Simulation summary

amorphous silicon aluminum boron lanthanum oxide (Al/(Si+Al+B+La) = 0.23, B/(Si+Al+B+La) = 0.09, La/(Si+Al+B+La) = 0.06) by r²SCAN with HSE06's shift (remark: a learned potential made the glass) → refractive index at 633 nm 1.542
a-Si0.352C0.437N0.211:H (29 at.% H, ρ = 2.686 g/cm³) by r²SCAN with HSE06's shift (remark: a learned potential made the glass; this method failed a lab check: refractive index) → refractive index at 633 nm 2.359
a-SiLaAlON (32.6 at.% Si, 5.6 at.% La, 2 at.% Al, 26.3 at.% O and 33.5 at.% N) by r²SCAN with HSE06's shift (remark: a learned potential made the glass) → refractive index at 633 nm 1.912
amorphous In47Zn27Zr16Ga10 oxide by r²SCAN with HSE06's shift (remark: a learned potential made the glass) → refractive index at 633 nm 2.091
amorphous indium tin aluminum hafnium oxide (Sn/(In+Sn+Al+Hf) = 0.36, Al/(In+Sn+Al+Hf) = 0.18, Hf/(In+Sn+Al+Hf) = 0.08) by r²SCAN with HSE06's shift (remark: a learned potential made the glass) → refractive index at 633 nm 2.027
a-Zn-In-Sn-O (cation ratio Zn:In:Sn = 62:27:11) by r²SCAN with HSE06's shift (remark: a learned potential made the glass) → refractive index at 633 nm 2.139
a-Zn-In-Ga-O (cation ratio Zn:In:Ga = 57:25:18) by r²SCAN with HSE06's shift (remark: a learned potential made the glass) → refractive index at 633 nm 2.083
a-Ga-In-Zn-O (cation ratio Ga:In:Zn = 50:43:7) by r²SCAN with HSE06's shift (remark: a learned potential made the glass) → refractive index at 633 nm 2.006
amorphous silicon magnesium lanthanum potassium oxide (Mg/(Si+Mg+La+K) = 0.29, La/(Si+Mg+La+K) = 0.11, K/(Si+Mg+La+K) = 0.06) by r²SCAN with HSE06's shift (remark: a learned potential made the glass) → refractive index at 633 nm 1.606
amorphous indium germanium tin oxide (Ge/(In+Ge+Sn) = 0.24, Sn/(In+Ge+Sn) = 0.1) by r²SCAN with HSE06's shift (remark: a learned potential made the glass) → refractive index at 633 nm 2.032
amorphous indium tin zinc silicon oxide (Sn/(In+Sn+Zn+Si) = 0.24, Zn/(In+Sn+Zn+Si) = 0.14, Si/(In+Sn+Zn+Si) = 0.08) by r²SCAN with HSE06's shift (remark: a learned potential made the glass) → refractive index at 633 nm 2.049
a-B–N (59 at.% B and 41 at.% N, ρ = 3.486 g/cm³) by r²SCAN with HSE06's shift (remark: a learned potential made the glass; this method failed a lab check: refractive index) → refractive index at 633 nm 2.631
amorphous Si61La39 oxide by r²SCAN with HSE06's shift (remark: a learned potential made the glass) → refractive index at 633 nm 1.747
amorphous zinc aluminum silicon tin oxide (Al/(Zn+Al+Si+Sn) = 0.18, Si/(Zn+Al+Si+Sn) = 0.18, Sn/(Zn+Al+Si+Sn) = 0.07) by r²SCAN with HSE06's shift (remark: a learned potential made the glass) → refractive index at 633 nm 1.828
a-Zn-In-Sn-O (cation ratio Zn:In:Sn = 72:20:8) by r²SCAN with HSE06's shift (remark: a learned potential made the glass) → refractive index at 633 nm 2.125
amorphous zinc tin aluminum oxide (Sn/(Zn+Sn+Al) = 0.21, Al/(Zn+Sn+Al) = 0.17) by r²SCAN with HSE06's shift (remark: a learned potential made the glass) → refractive index at 633 nm 1.958